At the r²SCAN level, the neutral V_Ag defect (site 5 of 7) in BiAg14Au [Amm2, #38] (32-atom cell) shows a mean outward displacement of first-shell atoms from the defect site of -0.029 Å and a largest displacement magnitude among host-lattice atoms of 0.069 Å. According to HSE, a neutral Cu interstitial in SnSi3 [Cm] (40-atom cell) has a calculated width of the largest electronic gap close to E_F of 0.550 eV and a calculated HOMO-LUMO energy gap ΔE_HL of 0.000 eV. At the mBEEF level, the (11-20) surface of V2AlC [R3m] (8.6 Å film) (remark: doubtful: it includes the strain energy of another functional's geometry) shows a surface energy γ of 2.86 J/m^2. At the r2SCAN+D3(BJ) level, YBa2O3F(100) surface [P4/nmm, #129] (4.3 Å film) shows an EA of 0.79 eV. At the r²SCAN level, Ni5Pt6Si(010) surface [Cmmm, #65] (17.3 Å film) shows a mean NN distance of 2.558 Å, a vertical distance between the film's topmost and bottommost nuclei of 15.77 Å and a closest atom–atom distance of 2.512 Å. According to PET-MAD-S 1.6 (machine-learned potential), Be2Cu4SnGeS8 [C2] has a cell volume per atom of 17.8 Å3/atom. According to rVV10, the In_Bi defect in BiPt2Se3 [R-3m, #166] (1 in 4) has a density of states within about 0.4 eV of the Fermi energy of 0.422 states/eV per atom. At the r²SCAN level, Al3CuAg [I4mm, #107] shows a cell volume per atom of 15.1 Å3/atom.